DFT results

quartz (SiO$_{2}$) (space group P3$_{2}$21, #154), vacancy on the silicon sublattice paired with a zirconium atom occupying a silicon lattice site ($\mathrm{V_{Si}}$–$\mathrm{Zr_{Si}}$), M$_{tot}$ = 0 μ_B at q = -2, M$_{tot}$ = 1 μ_B at q = -3, metastable state at q = -2 | HISS (remark: it has rearranged away from the named sites; the same atoms are lower as another defect; one charge is never the lowest (negative U); an unsure charge correction; this method missed its lab check) | (-2/-3) defect level above the top of the valence band: 5.49 eV | (-2/-3) defect level below the bottom of the conduction band: 3.48 eV